Calculations on tetragonal Hg₂BaO₂Cl₂ in P4/mbm, No. 127 with DFT-r2SCAN yield a one-dimensional rms displacement of Ba atoms at 298 K of 0.120 angstrom, a one-dimensional rms displacement of Hg atoms at 298 K of 0.121 angstrom, a one-dimensional rms displacement of O atoms at 298 K of 0.122 angstrom and a one-dimensional rms displacement of Cl atoms at 298 K of 0.147 angstrom.
Calculations on orthorhombic In₄AsP₃ in Amm2, No. 38 with r2SCAN+rVV10 yield a one-dimensional rms displacement of In atoms at 298 K of 0.104 angstrom, a one-dimensional rms displacement of As atoms at 298 K of 0.099 angstrom and a one-dimensional rms displacement of P atoms at 298 K of 0.096 angstrom.